At the DFT-r2SCAN level, NASICON-type Ti4Sn(PO4)6 shows a mean Bader atomic volume of titanium of 6.8 Å^3, a mean Bader atomic volume of tin of 20.9 Å^3, a mean Bader atomic volume of phosphorus of 2.7 Å^3 and a mean Bader atomic volume of oxygen of 15.5 Å^3. According to DFT-r2SCAN, B1 Li1 Si2 (space group P42/nmc, tetragonal) has a mean Bader atomic volume of lithium of 3.3 Å^3, a mean Bader atomic volume of silicon of 15.2 Å^3 and a mean Bader atomic volume of boron of 17.6 Å^3. At the DFT-r2SCAN level, C1 Si3 Ti5 (space group P63/mcm, hexagonal) shows a mean Bader atomic volume of titanium of 9.9 Å^3, a mean Bader atomic volume of silicon of 20.9 Å^3 and a mean Bader atomic volume of carbon of 11.8 Å^3. At the DFT-r2SCAN level, the Sc-Zr-In compound Sc2Zr4In3 (space group C2/m, monoclinic) shows a mean Bader atomic volume of scandium of 13.4 Å^3, a mean Bader atomic volume of zirconium of 22.0 Å^3 and a mean Bader atomic volume of indium of 29.9 Å^3. According to DFT-r2SCAN, the Co-Al compound CoAl2 (space group I4/mmm, tetragonal) has a mean Bader atomic volume of cobalt of 20.4 Å^3 and a mean Bader atomic volume of aluminum of 9.0 Å^3. At the r2SCAN+rVV10 level, As2 Fr1 S4 (space group P-1, triclinic) shows a mean Bader atomic volume of francium of 38.6 Å^3, a mean Bader atomic volume of arsenic of 21.4 Å^3 and a mean Bader atomic volume of sulfur of 27.8 Å^3. According to DFT-r2SCAN, the Hf-Zr-Ir compound Hf2ZrIr (space group Cmcm, orthorhombic) has a mean Bader atomic volume of hafnium of 18.6 Å^3, a mean Bader atomic volume of zirconium of 18.2 Å^3 and a mean Bader atomic volume of iridium of 27.8 Å^3. At the r2SCAN+rVV10 level, Br2 I4 Rb2 Re1 (space group C2/m, monoclinic) shows a mean Bader atomic volume of rubidium of 29.1 Å^3, a mean Bader atomic volume of rhenium of 16.5 Å^3, a mean Bader atomic volume of iodine of 45.9 Å^3 and a mean Bader atomic volume of bromine of 36.4 Å^3. According to r2SCAN+rVV10, C15H18O4S (space group P-1, triclinic) has a mean Bader atomic volume of carbon of 9.5 Å^3, a mean Bader atomic volume of hydrogen of 6.5 Å^3, a mean Bader atomic volume of oxygen of 15.1 Å^3 and a mean Bader atomic volume of sulfur of 6.8 Å^3. According to DFT-r2SCAN, the Ca-In-Sn compound Ca2InSn (space group P4/mmm, tetragonal) has a mean Bader atomic volume of calcium of 15.4 Å^3, a mean Bader atomic volume of indium of 40.4 Å^3 and a mean Bader atomic volume of tin of 42.2 Å^3. According to DFT-r2SCAN, K2Hg(SeO3)2 (space group R-3m) has a mean Bader atomic volume of potassium of 19.1 Å^3, a mean Bader atomic volume of mercury of 18.3 Å^3, a mean Bader atomic volume of selenium of 15.8 Å^3 and a mean Bader atomic volume of oxygen of 15.6 Å^3. At the r2SCAN+rVV10 level, the strontium yttrium silver telluride SrYAgTe3 (space group P21/m, monoclinic) shows a mean Bader atomic volume of silver of 21.2 Å^3, a mean Bader atomic volume of strontium of 20.6 Å^3, a mean Bader atomic volume of yttrium of 16.2 Å^3 and a mean Bader atomic volume of tellurium of 43.4 Å^3. At the DFT-r2SCAN level, the titanium technetium iron antimonide TiTcFeSb (space group F-43m, cubic) shows a mean Bader atomic volume of titanium of 9.5 Å^3, a mean Bader atomic volume of technetium of 17.6 Å^3, a mean Bader atomic volume of iron of 13.2 Å^3 and a mean Bader atomic volume of antimony of 17.9 Å^3. At the DFT-r2SCAN level, the platinum aluminum tantalum oxide PtAlTaO6 (space group P42nm, tetragonal) shows a mean Bader atomic volume of platinum of 12.3 Å^3, a mean Bader atomic volume of aluminum of 3.2 Å^3, a mean Bader atomic volume of tantalum of 8.9 Å^3 and a mean Bader atomic volume of oxygen of 11.7 Å^3. According to DFT-r2SCAN, the Ti-In compound Ti5In (space group P-62m, hexagonal) has a mean Bader atomic volume of titanium of 16.4 Å^3 and a mean Bader atomic volume of indium of 25.5 Å^3. According to DFT-r2SCAN, the Mg-Ti-Pt-Bi compound MgTiPt2Bi2 (space group I-42d, tetragonal) has a mean Bader atomic volume of magnesium of 6.5 Å^3, a mean Bader atomic volume of titanium of 11.7 Å^3, a mean Bader atomic volume of platinum of 28.4 Å^3 and a mean Bader atomic volume of bismuth of 27.9 Å^3.